Computed values

| crystal | space group | case | functional | remark | result |
|---|---|---|---|---|---|
| Cs2ZrF4Br2 | #123 | under uniaxial strain of +1% in the [001] direction | DFT (PBE) | - | strain energy Es 0.107 meV/atom; applied uniaxial stress (σ > 0 for tension) 0.138 GPa |
| wurtzite ZnTe | - | +0.8% isotropic strain within the (0001) plane | DFT (PBE) | - | strain energy Es 0.979 meV/atom; mean in-plane stress σ∥ (positive = tensile) 0.739 GPa |
| Ca2NCl | #166 | under uniaxial strain of -3% in the [0001] direction | DFT (PBEsol) | - | strain energy Es 5.349 meV/atom; applied uniaxial stress (σ > 0 for tension) -3.071 GPa |
| RbPb2I5 | I4/mcm | +2.25% biaxial strain in the (110) plane, other dimensions held | PBE+D3(BJ) | - | strain energy Es 4.240 meV/atom; mean in-plane stress σ∥ (positive = tensile) 0.755 GPa |
| ordered Ge0.5SiSn0.5C | #156 | +0.75% isotropic strain within the (0001) plane | PET-OMat-S (machine-learned potential) | - | strain energy Es 1.195 meV/atom; mean in-plane stress σ∥ (positive = tensile) 1.607 GPa |
| anti-CdCl2-type Cs2O | R-3m | +2.4% biaxial strain in the (0001) plane | PET-MAD-S 1.6 (machine-learned potential) | doubtful: it relaxed to a cell whose proportions differ from the given one's by over 8% | strain energy Es 2.106 meV/atom; mean in-plane stress σ∥ (positive = tensile) 0.513 GPa |
| Cs2LiVO4 | #36 | -1% isotropic strain within the (001) plane | SevenNet-l3i5 (machine-learned potential) | - | strain energy Es 0.704 meV/atom; mean in-plane stress σ∥ (positive = tensile) -0.583 GPa |
| Mg6ZnS7 | #166 | under uniaxial strain of -1% in the [0001] direction | PET-OMat-S+D3(BJ) (machine-learned potential) | - | strain energy Es 0.755 meV/atom; applied uniaxial stress (σ > 0 for tension) -1.379 GPa |
| ordered Ga0.5Al0.5As | #8 | -0.8% isotropic strain within the (100) plane | GFN1-xTB (tight binding) | - | strain energy Es 1.236 meV/atom; mean in-plane stress σ∥ (positive = tensile) -1.102 GPa |
| ordered Sn0.25Si0.25Ge0.5 | #122 | +1.5% isotropic strain within the (001) plane | DFT (PBEsol) | - | strain energy Es 3.612 meV/atom; mean in-plane stress σ∥ (positive = tensile) 1.625 GPa |
| Sc2InN3 | #12 | +0.8% isotropic strain within the (001) plane | DFT-LDA | - | strain energy Es 1.704 meV/atom; mean in-plane stress σ∥ (positive = tensile) 3.378 GPa |
| YSc6InN8 | #25 | +1.5% isotropic strain within the (001) plane | DFT (PBE) | - | strain energy Es 6.740 meV/atom; mean in-plane stress σ∥ (positive = tensile) 6.006 GPa |
| ZrSSe | - | nanosheet, isotropic in-plane strain of +2% | GFN1-xTB (tight binding) | - | strain energy Es 6.650 meV/atom; avg. in-plane σ2D (tension > 0) 1.207 N/m |
| rutile VO2 | #136 | +2.25% isotropic strain within the (110) plane | CHGNet 0.3.0 (machine-learned potential) | doubtful: it relaxed to a cell whose proportions differ from the given one's by over 8% | strain energy Es 13.85 meV/atom; mean in-plane stress σ∥ (positive = tensile) 9.771 GPa |
| ordered Zr0.5Ti0.5Si | #11 | -4.5% isotropic strain within the (100) plane | PET-OMat-S (machine-learned potential) | - | strain energy Es 68.02 meV/atom; mean in-plane stress σ∥ (positive = tensile) -15.71 GPa |
| SrPbZr2O6 | #121 | under uniaxial strain of +3% in the [100] direction | SevenNet-0 (machine-learned potential) | - | strain energy Es 6.841 meV/atom; applied uniaxial stress (σ > 0 for tension) 5.069 GPa |
| MgZn2O3 | P3m1 | +2.4% biaxial strain in the (0001) plane, other dimensions held | PET-MAD-S 1.6 (machine-learned potential) | - | strain energy Es 13.09 meV/atom; mean in-plane stress σ∥ (positive = tensile) 7.078 GPa |
| cubic CsO4Cl | - | +2.4% isotropic strain within the (001) plane | DFT-LDA | - | strain energy Es 2.441 meV/atom; mean in-plane stress σ∥ (positive = tensile) 0.965 GPa |
| MnFe2Co2Ni7 | #38 | -2.4% isotropic strain within the (001) plane | MEAM (force field) | - | strain energy Es 14.22 meV/atom; mean in-plane stress σ∥ (positive = tensile) -8.573 GPa |
| ordered Pt2Ge0.25Si0.75 | #10 | +1% equibiaxial strain in (001), other strain components zero | DFT-LDA | doubtful: it includes the strain energy of another functional's geometry | strain energy Es 9.885 meV/atom |
| Cs2AgSbBr6 double perovskite | Fm-3m | -3% biaxial strain in the (001) plane | DFT (PBEsol) | - | strain energy Es 12.06 meV/atom; mean in-plane stress σ∥ (positive = tensile) -2.038 GPa |
| ordered Cd0.5Zn0.5S0.5Se0.5 | #156 | +2% isotropic strain within the (0001) plane | PBEsol+U | - | strain energy Es 5.439 meV/atom; mean in-plane stress σ∥ (positive = tensile) 1.884 GPa |
| MoReSe3S | - | nanosheet, uniaxial strain of +2.4% parallel to the shortest primitive vector, no Poisson relaxation | PET-MAD-S 1.6 (machine-learned potential) | - | strain energy Es -7.747 meV/atom; in-plane uniaxial stress (+ tensile, − compressive) -0.362 N/m |
| ordered In0.5GaAl0.5Se3 | #146 | +1.6% isotropic strain within the (0001) plane | DFT (PBEsol) | - | strain energy Es 4.883 meV/atom; mean in-plane stress σ∥ (positive = tensile) 2.192 GPa |
| TiWO5 | #9 | +2.4% equibiaxial strain in (100), other strain components zero | DFT (PBE) | - | strain energy Es 4.206 meV/atom; mean in-plane stress σ∥ (positive = tensile) 1.469 GPa |
| orthorhombic tridymite (SiO2) | #20 | under uniaxial strain of -4.5% in the [010] direction | rigid-ion Morse (force field) | doubtful: it relaxed to a cell whose proportions differ from the given one's by over 8% | strain energy Es 7.426 meV/atom; applied uniaxial stress (σ > 0 for tension) -3.204 GPa |
| rutile (TiO2) | - | +1.5% equibiaxial strain in (100), other strain components zero | DFT (PBE) | - | strain energy Es 7.473 meV/atom; mean in-plane stress σ∥ (positive = tensile) 7.271 GPa |
| W2MoO9 | #65 | under uniaxial strain of +3% in the [001] direction | SevenNet-0 (machine-learned potential) | - | strain energy Es 20.74 meV/atom; applied uniaxial stress (σ > 0 for tension) 14.90 GPa |
| Mn6FeNi7 | P4/mmm | -4.5% biaxial strain in the (001) plane, other dimensions held | MEAM (force field) | - | strain energy Es 52.39 meV/atom; mean in-plane stress σ∥ (positive = tensile) -17.76 GPa |
| Ba8Sb4OH2 | #139 | -2.4% isotropic strain within the (001) plane | PET-OMat-S (machine-learned potential) | - | strain energy Es 9.496 meV/atom; mean in-plane stress σ∥ (positive = tensile) -1.923 GPa |
| MnFeNi6 | P4/mmm | +2.4% biaxial strain in the (110) plane | MEAM (force field) | - | strain energy Es 12.98 meV/atom; mean in-plane stress σ∥ (positive = tensile) 7.459 GPa |
| Si2VMo2N5 | #160 | under uniaxial strain of -0.75% in the [0001] direction | PET-OMAD-S (machine-learned potential) | - | strain energy Es 0.769 meV/atom; applied uniaxial stress (σ > 0 for tension) -3.613 GPa |